Calculated properties

compound & system & method & remark & result \\
\hline
H2F3⁻-mediated Si–O bond scission in the SiO2 model cluster Si(OH)3-OSiH3 in water & 1 M etchant, 3 more waters treated explicitly, associative channel, distinct from the lowest-lying path found & PBE0-D3(BJ)/SMD//B3LYP-D4 & this method missed its lab check & Gibbs free energy barrier at 25 °C (largest rise from the reactants or any preceding minimum) 52.2 kJ/mol \\
the aqueous cleavage of the Si-O bond of Si(C2H5)(OH)2-OSiH3 (a cluster model of a low-k film or a silane's monolayer) by acid hydrolysis with H3O⁺ & 3 further explicit waters, etchant at 1 mol/L, associative path & ωB97M-V/SMD//B3LYP-D4 & this method missed its lab check; probably too high, as the hydronium must stay beside the bond & Gibbs free energy barrier at 25 °C (largest rise from the reactants or any preceding minimum) 91.0 kJ/mol; log10 k (Eyring, per bond, k in s⁻¹, 25 °C, 1 M etchant) -3.2; dilute-limit log k at 25 °C (k = second-order Eyring rate constant per bond in M⁻¹ s⁻¹) -3.2 \\
aqueous cleavage of the Si-O bond of Si(C3H7)(OH)2-OSiH3 (a cluster model of a low-k film or a silane's monolayer) by F⁻ & extra explicit waters: 3, etchant: 1 M, mechanism: associative & LC-ωPBE-D3(BJ)/SMD//B3LYP-D4 & this method missed its lab check & Gibbs free energy barrier at 25 °C (largest rise from the reactants or any preceding minimum) 77.0 kJ/mol; log10 k (Eyring, per bond, k in s⁻¹, 25 °C, 1 M etchant) -0.7 \\
aqueous-phase scission of the silicon–oxygen bond in SiF3-OSiF3 (a molecular model for SiO2) by the F⁻ ion & extra explicit waters: 3, etchant: 1 M, mechanism: associative & ωB97M-V/C-PCM//B3LYP-D4 & this method missed its lab check & Gibbs free energy barrier at 25 °C (largest rise from the reactants or any preceding minimum) 41.3 kJ/mol; log10 k (Eyring, per bond, k in s⁻¹, 25 °C, 1 M etchant) 5.6 \\